Simulation summary

Compound; Space group; Method; Remark; Energy of mixing from Li2MnBr2Cl2 and Na2MnBr2Cl2 in the Pmm2 structure [meV/atom]
NaLi3Mn2Br4Cl4; Pm, no. 6; r2SCANh; doubtful: it includes the strain energy of another functional's geometry; -0.290